Simulation summary

- cleavage of the Si–Ge bond by aqueous F⁻ in the SiF3-Ge(SiH3)3 cluster model of SiGe, associative pathway, 3 additional explicit waters, etchant concentration 1 mol/L: r2SCAN-D4/SMD//B3LYP-D4 (remark: this method missed its lab check; in ωB97M-V/SMD it lies below a neighboring minimum, so is no barrier from that side) Gibbs energy of the fourth transition state relative to the separated reactants (H transfer, 25 °C) -32.7 kJ/mol
- neutral hydrolysis in water of the Ge–O bond in the Ge silicate cluster model GeF3–OSi(OH)3, extra explicit H2O: 3, medium: pure water, mechanism: associative: r2SCAN-D4/SMD//B3LYP-D4 (remark: this method missed its lab check; in ωB97M-V/SMD it lies below a neighboring minimum, so is no barrier from that side) Gibbs energy of the fourth transition state relative to the separated reactants (H transfer, 25 °C) -35.4 kJ/mol
- aqueous reaction of HF with B(OH)2-OSi(OH)3 (a model cluster for borosilicate glass) that breaks the B–O bond, 1 extra explicit H2O, 1 M etchant, associative mechanism: ωB97M-V/C-PCM//B3LYP-D4 (remark: this method missed its lab check; in ωB97M-V/SMD it lies below a neighboring minimum, so is no barrier from that side) Gibbs energy of the fourth transition state relative to the separated reactants (B-O breaks, 25 °C) 39.2 kJ/mol
- aqueous-phase scission of the silicon–nitrogen bond in SiF3-N(CH3)2 (a molecular model for SiCN) by HF, associative pathway, 3 additional explicit waters, etchant concentration 1 mol/L: ωB97M-V/C-PCM//B3LYP-D4 (remark: this method missed its lab check; no saddle was found, so a constrained structure stands in for it) Gibbs energy of the fourth transition state relative to the separated reactants (Si-N breaks, 25 °C) -19.8 kJ/mol